Computed values

RbYGeO4 [Pnma], (100) surface by r2SCAN+rVV10 → surface energy 0.36 J/m2
Pb8Li6NaCl24 [C2], (20-1) face by DFT (r2SCAN) (remark: perhaps lowered by a distortion) → surface energy 0.13 J/m2
NiAc4BaS4 [Cmcm], (010) face, ISPIN = 1 by DFT (r2SCAN) → surface energy 0.35 J/m2
Ge3Se4Br4 [P-42m], (100) surface by r2SCAN+rVV10 → surface energy 0.09 J/m2
Ga2Ta2C [P63/mmc], (10-11) face by DFT (r2SCAN) → surface energy 1.89 J/m2
Fe2SmSi2 [I4/mmm], (103) face, ISPIN = 1 by DFT (r2SCAN) → surface energy 1.88 J/m2
IrBH [P4/nmm], (001) face by DFT (r2SCAN) → surface energy 0.04 J/m2
Zr4W3Mo3Re2 [C2/m], (20-1) surface by DFT (r2SCAN) → surface energy 2.96 J/m2
La3CSb [Cmmm], (021) face by DFT (r2SCAN) → surface energy 0.68 J/m2
LaCuO3 [Pm-3m], (210) surface by r2SCAN+U+rVV10 → surface energy 1.69 J/m2
Pd2Mg3Te7 [P-3m1], (0001) face by r2SCAN+rVV10 → surface energy 0.23 J/m2
Os10Ta3Zr2Sc5 [C2/m], (201) face by DFT (r2SCAN) → surface energy 2.80 J/m2
Fe17O18 [P-1], (01-1) face by r2SCAN+U+rVV10 → surface energy 1.02 J/m2
MoIn2O6 [P321], (11-21) face by DFT (r2SCAN) → surface energy 0.90 J/m2
BiAcO2Te [I4mm], (110) face by r2SCAN+rVV10 → surface energy 0.95 J/m2
NaAgF2 [R-3m], (01-12) surface by DFT (r2SCAN) → surface energy 0.55 J/m2
MoB2O6 [Pmn21], (010) face by r2SCAN+U+rVV10 → surface energy 0.47 J/m2
FeNdBa2O6 [Fm-3m], (110) face by r2SCAN+U → surface energy 0.77 J/m2
YAuGe [P63mc], (10-12) surface by DFT (r2SCAN) → surface energy 1.14 J/m2
In17CuSb6S36 [Pm], (100) face by DFT (r2SCAN) (remark: perhaps lowered by a distortion) → surface energy 0.29 J/m2
chromium diboride [R-3m], (02-21) face by DFT (r2SCAN) → surface energy 2.82 J/m2
YSc3C3 [R3c], (11-20) surface by DFT (r2SCAN) → surface energy 2.11 J/m2
wurtzite cuprous iodide [P63mc], (10-10) face by DFT (r2SCAN) → surface energy 0.14 J/m2
Cs4AsCl3 [P21], (101) surface by r2SCAN+rVV10 → surface energy 0.20 J/m2